{"compound": "Mo2RuNi", "space_group": "No. 123", "method": "BEEF-vdW", "mean density of states in a window of roughly ±0.2 eV centred on EF [states/eV per atom]": 0.673, "mean Fermi velocity ⟨vF⟩ [10⁵ m/s]": 4.909}
{"compound": "SrAgZn2Al", "space_group": "Imm2", "method": "DFT-PBEsol", "mean density of states in a window of roughly ±0.2 eV centred on EF [states/eV per atom]": 0.530, "G_VRH [GPa]": 23.12, "Hill-averaged Young's modulus [GPa]": 61.60, "isotropically averaged Drude plasma energy [eV]": 5.896, "ρ0λ averaged over transport directions [10⁻¹⁶ Ω m²]": 10.96, "Hill-averaged Poisson ratio": 0.332}
{"compound": "Ti2IrNiCu2Al2", "space_group": "No. 115", "method": "DFT-r2SCAN", "mean density of states in a window of roughly ±0.2 eV centred on EF [states/eV per atom]": 0.610}
{"compound": "Zr6WPt", "space_group": "No. 139", "method": "GAM", "mean density of states in a window of roughly ±0.2 eV centred on EF [states/eV per atom]": 1.285}
{"compound": "In5N2P2As", "space_group": "No. 160", "system": "+0.8% biaxial strain in the (0001) plane", "method": "rev-vdW-DF2", "mean density of states in a window of roughly ±0.2 eV centred on EF [states/eV per atom]": 0.089}
{"compound": "Co2AlGe", "space_group": "P4/mmm", "system": "on the lattice of Co2AlSi", "method": "LDA (VWN)", "mean density of states in a window of roughly ±0.2 eV centred on EF [states/eV per atom]": 0.667, "mean Fermi velocity ⟨vF⟩ [10⁵ m/s]": 3.043, "DOS spin polarization near EF [%]": -6.39, "maximum local spin moment [μB]": 0.413}
{"compound": "TiPdAl", "space_group": "No. 194", "system": "+2% biaxial strain in the (0001) plane, other dimensions held", "method": "DFT-PBEsol", "mean density of states in a window of roughly ±0.2 eV centred on EF [states/eV per atom]": 0.704, "total energy per atom referenced to zero strain [meV/atom]": 13.48, "half-trace of the in-plane stress tensor (compression negative) [GPa]": 6.902}
{"compound": "VRe", "space_group": "No. 221", "method": "LAK", "mean density of states in a window of roughly ±0.2 eV centred on EF [states/eV per atom]": 0.394, "mean Fermi velocity ⟨vF⟩ [10⁵ m/s]": 4.977, "isotropically averaged Drude plasma energy [eV]": 4.676, "ρ0λ averaged over transport directions [10⁻¹⁶ Ω m²]": 12.97}